DFT results

rev-vdW-DF2 predicts that MoO₂Cl adsorbed on the Si-terminated Mo₃Si(110) surface precovered with 17.7 Si atoms/nm² (1.35 nm² surface supercell) (remark: this method missed its lab check on clean surfaces; the search may have missed a lower arrangement of the layer) has an energy of adsorption (negative = exothermic) of -3.65 eV.
RPBE ΔSCF on r2SCAN+rVV10 geometries gives a C atom (bonded to 2 O and C) of intact adsorbed EtCOOH on Ir(111), with a quarter layer of O in fcc hollows (2×2) (coverage 0.98 per nm²) (remark: not checked against measurements; at best metastable, as a reacted form is lower) a C 1s core-level shift vs. C bonded to 2 O and C in gaseous propanoic acid (adsorbate-free surface work function added) of -1.78 eV.
ωB97M-V/SMD//B3LYP-D4 gives the first transition state (TS1) of Si–Ge bond cleavage by H2O, assisted by H₃PO₄, in the Si(GeH₃)₂(OH)-GeH₃ cluster model of SiGe in water (3 further explicit waters, etchant at 1 mol/L, direct path with no adduct; at this point: Si-O forms, Si-Ge breaks and H transfer) a Wiberg bond index (WBI) for the Si-Ge bond to the departing group of 0.16, an intrinsic atomic orbital partial charge on the central silicon atom of 1.06 e, an IAO charge q(Ge) of the leaving atom of -0.34 e and a Wiberg bond index (WBI) for the incipient Si–O bond of 0.67.
HISS gives the point defect N_S in zinc blende SZn [No. 216] (N↑ − N↓ equivalent to 1 μB at q = 0 and 0 μB at q = -1) (remark: one vibration describes it poorly; such values missed their lab check) a ħΩ (charge 0, 0/-1 configuration coordinate) of 12 meV, a SHR in charge state -1, from the geometry of charge state 0 of 53, a ħΩ (charge -1, 0/-1 configuration coordinate) of 39 meV and a PL band width W(0 K) for electron capture by the 0 state of 0.31 eV.
RPBE predicts that Ni/Ta(110), single adatom at a close-packed step has an energy at the lower step edge relative to the terrace of -0.384 eV.
PBEsol on r2SCAN+rVV10 geometries gives the TiN/o-Hf₀.₅Zr₀.₅O₂/TiN stack in short circuit ((001)-oriented Pca2_1 film, Ti-terminated (111) electrodes) (8 cation planes thick, ordered alloy, rock-salt TiN strained to fit the film, abrupt single-domain model, polarization counted from cubic fluorite, with 1/2 O removed and 1/2 N added for each outermost cation at its top interface, at the bottom electrode) (remark: the same calculation in r2SCAN+rVV10 missed its lab check; includes any change in the interface's bonding) an n-type SBH difference between polarization states (away from minus toward the electrode) of 0.51 eV.
r2SCAN+rVV10 predicts that the reaction Si-O + NH3 → Si-NH2 + H-O of one molecule with one Si-O bond in Zn₂SiO₄ in the amorphous state (attack on the Si of one SiO4 unit, at a 1.65 Å bond selected for a low-lying product, leaving O shared by 1 Si and 2 Zn at 119° and 123° to that bond) (remark: this method missed its lab check on reaction energies; a learned potential made the glass; other bonds change too; the search is unsure in glasses with a metal) has a ΔrG at 25 °C and gas partial pressures of 1 bar each of 0.18 eV, a ΔrG at 400 °C and gas partial pressures of 1 bar each of 0.84 eV and a ΔrG at 900 °C and gas partial pressures of 1 bar each of 1.68 eV.
r2SCAN+rVV10 gives the band of the skeletal bend at C bonded to three C and Ru (2 modes per cell) at the reacting site before the step O-Ru(EtCp)* + N2H4 → O-Ru(NHNH2)* + EtCpH (earlier: Ru(EtCp)(dmpd) binds at O-H and loses dmpd as Hdmpd; dmpd = 2,4-dimethylpentadienyl) on SiO₂(101) (α-cristobalite, 4.9 single silanols/nm²) (1.6 nm² supercell) a fraction of the band's vibrational character from the assigned motion of 28 %.